Calculated properties

compound & case & method & remark & energy of adsorption before reaction, with negative values for bound states [eV] & overall reaction energy, from separated reactants to separated products [eV] & ΔE_rxn from the separated reactants to the adsorbed products, prior to desorption [eV] & ΔE_des of the gaseous product [eV] \\
\hline
hydroxylated anatase TiO2(001) with 4.7 terminal OH/nm² & reaction O-H* + AlCl3 → O-AlCl2* + HCl (first ligand exchange), cell cross-section 1.28 nm² parallel to the surface & RPBE//r2SCAN+rVV10 & not checked against measurements & -1.29 & -0.90 & -0.84 & -0.06 \\